Computed values

1. lead aluminum tantalum oxide Pb2AlTaO6 in R-3, #148: DD-r2SCANH theoretical largest eigenvalue gap in the neighborhood of the Fermi level 4.284 eV, theoretical HOMO-LUMO energy gap ΔEHL 4.284 eV